Computed values

Q: What does ωB97M-V//r²SCAN+rVV10 give for W(NtBu)2(NMe2)2 adsorbed on a free monolayer of MoS2 (coverage 0.72 per nm², intact) (remark: not checked against measurements)?
A: The adsorption energy (negative if bound) is -1.03 eV.

Task: estimate the ωB97M-V//r²SCAN+rVV10 result for SiHCl3 on Si(100)(2×1) with a single OH and a single H on each dimer, the OH groups aligned on one side of the row (coverage 0.85 per nm², intact) (remark: not checked against measurements; at best metastable, as a reacted form is lower in r2SCAN+rVV10).
Answer: adsorption energy (negative if bound) -0.49 eV

Task: estimate the HSE06-D3//r²SCAN+rVV10 result for H2O on clean β-Si3N4(0001) (coverage 0.67 per nm², intact) (remark: not checked against measurements; the search probably missed a loosely bound state; the surface is metastable, as it has a lower form; at best metastable, as a reacted form is lower in r2SCAN+rVV10).
Answer: adsorption energy (negative if bound) 1.20 eV

Q: What does r²SCAN+rVV10//rev-vdW-DF2 give for MoO2F adsorbed on Mo(321) (remark: the same calculation in rev-vdW-DF2 missed its lab check)?
A: The adsorption energy (negative if bound) is -6.66 eV and the formation energy (against Mo(s), HF(g), H2O(g) and H2(g)) is -4.62 eV.